zircon-type HfSiO4, interstitial Pd by hybrid DFT (HSE06) -> d_min(Pd–O), q = +4 1.95 Å, d_min(Pd–O), q = +3 1.93 Å, d_min(Pd–O), q = +2 1.94 Å, d_min(Pd–O), q = +1 2.03 Å, d_min(Pd–O), q = 0 2.06 Å, d_min(Pd–Si), q = -2 2.20 Å